DFT results

bare MgO(100), ligand transfer O* + TaF5 → O-TaF4* + F*, which hands F to a top Mg atom (originally bonded to 5 O), 1.41 nm² cell | r²SCAN+rVV10 | length of the new F-Mg bond in the product: 1.99 Å | length of the new Ta-O bond in the product: 1.98 Å